the CpMo(CO)2NO/N2H4 thermal ALD process for Mo on Mo(321) (doses: 10 Pa for 2 s then 100 Pa for 10 s, with 5 s purges) was studied in a mean-field microkinetic model on RPBE//rev-vdW-DF2 (worse than guessing on published processes) (remark: this model missed its lab check; every site acts as a step edge in the model; the model has no sink for the precursor's carbon, so any that stays limits growth; saturation is unsure, as dense layers rebuild the surface; no growth of Mo, with solid C favoured; that may be false, as this functional puts deposition too far uphill), where its net growth per cycle (GPC) of Mo at 100 °C equals 0.00 atoms/nm² and its net growth per cycle (GPC) of Mo at 200 °C equals 0.00 atoms/nm².